Simulation summary

Task: estimate the PBEsol+SOC result for the (101) surface of Fe2PtPdNi2 (space group P4/mmm) (5.1 Å film) (remark: doubtful: it includes the strain energy of another functional's geometry).
Answer: E_surf 2.3 J/m2

Q: What does SCAN+rVV10 give for the (001) face of SrMg4Ag2 intermetallic (space group P4_2/mnm) (d_slab = 9.1 Å) (remark: doubtful: it includes the strain energy of another functional's geometry)?
A: The E_surf is 0.9 J/m2.